We ran r2SCAN on Li8PtO6 [R-3] and found that its ρ_calc is 4.59 g/cm3, its energy above the convex hull of competing phases is -9 meV/atom and its cohesive energy (E_coh) is 4.15 eV/atom.